{"formula": "Ni3Cu3Si2", "sg": "No. 25", "xc": "PET-OMat-S (machine-learned potential)", "E_f [eV per atom]": -0.24}
{"formula": "ZrSnS4", "sg": "No. 7", "xc": "DFT (PBEsol)", "E_f [eV per atom]": -0.90}
{"formula": "MnCoSi", "sg": "No. 62", "xc": "DFT (PBE)", "remark": "doubtful: it includes the strain energy of another functional's geometry", "E_f [eV per atom]": -0.43}
{"formula": "GaAl2P2As", "sg": "No. 156", "xc": "revPBE", "remark": "doubtful: it includes the strain energy of another functional's geometry", "E_f [eV per atom]": -0.50}
{"formula": "GeSi5", "sg": "No. 187", "xc": "MACE-MPA-0 (machine-learned potential)", "E_f [eV per atom]": 0.01}
{"formula": "Cu4SnP10", "sg": "No. 160", "xc": "PBEsol+D3(BJ)", "remark": "doubtful: it includes the strain energy of another functional's geometry", "E_f [eV per atom]": -0.10}
{"formula": "Mg2Cd4Se3Te3", "sg": "No. 156", "xc": "optB88-vdW", "remark": "doubtful: it includes the strain energy of another functional's geometry", "E_f [eV per atom]": -0.67}
{"formula": "Li2BiAsF12", "sg": "No. 2", "xc": "DFT (PBE)", "E_f [eV per atom]": -2.27}